Calculated properties

When HfTa2Nb2C5 (Imm2) is calculated with PET-MAD-S 1.6 (machine-learned potential), the E$_{form}$ is -0.8 eV/atom.
When the (10$\bar{1}$1) AgAu$_4$ surface (No. 166) (d$_{slab}$ = 5.0 Å) is calculated with DFT (PBEsol), the calculated energy gap is 0.0 eV.
When a neutral N interstitial in ZrHf2N4 (Pm) (28-atom cell) is calculated with vdW-DF, the net magnetic moment of the simulation cell (spin only) is 1 Bohr magnetons and the maximum site-projected spin moment is 0.422 Bohr magnetons.
We ran DFT (PBEsol) on the (100) surface of HfTiN (Pmn21) (7.8 Å film) and found that its average nearest-neighbor distance ⟨d$_{NN}$⟩ is 2.046 Å, its geometric slab thickness excluding atomic radii is 6.151 Å and its shortest interatomic contact is 1.925 Å.
When an Al dopant on a Si site (site 2 of 4) in GeSi$_2$C$_2$Sn (No. 156) (1 out of 12) is calculated with DFT (PBE), the density of states within about 0.4 eV of the Fermi energy is 0.133 states/eV per atom.
When Rh$_2$GeSi (No. 31) is calculated with DFT (PBE), the volume per atom is 15 Å^3/atom.
When the (11$\bar{2}$0) NbTaNa$_2$O$_6$ surface (No. 148) (d$_{slab}$ = 8.2 Å) is calculated with DFT (PBEsol), the calculated smallest valence-to-conduction band gap at the same k-point is 2.550 eV.
We ran DFT (r2SCAN) on a neutral missing Si atom (next to 5 Si and 5 W) in MoW$_2$Si$_6$ (No. 12) (periodic cell with 27 atoms) and found that its density of states within about 0.4 eV of the Fermi energy is 0.333 states/eV per atom.
When a neutral O interstitial in rock-salt InN (Fm-3m) (32-atom cell, N-rich) is calculated with DFT (PBEsol), the E$_f$ is 0.3 eV.
We ran DFT (PBEsol) on a Te dopant on a S site in a sheet of TiSSe (1 out of 12) and found that its work function Φ is 5.4 eV.
We ran DFT (PBEsol) on Al$_3$AsPSb (No. 20) and found that its bulk modulus B is 69 GPa.
When the (11$\bar{2}$0) In$_5$P$_4$Sb surface (No. 160) (d$_{slab}$ = 8.5 Å) is calculated with vdW-DF-cx, the VBM depth below vacuum is 4.9 eV.